DFT results

We ran PBEsol on randomly distributed F_Cu substitutional defects in Cu (Fm3̄m) (2.9 per 100 lattice sites) (remark: many defects may have changed form on relaxing) and found that its closest F···F contact is 2.45 Å, its minimum interatomic distance r_min for F-Cu pairs is 2.08 Å and its closest Cu···Cu contact is 2.43 Å. We ran PBEsol on randomly distributed F_Ir substitutional defects in Ir (Fm3̄m) (12.0 per 100 lattice sites) (remark: the lattice partly rebuilt itself on relaxing) and found that its closest F···F contact is 2.13 Å, its minimum interatomic distance r_min for F-Ir pairs is 1.96 Å and its closest Ir···Ir contact is 2.38 Å.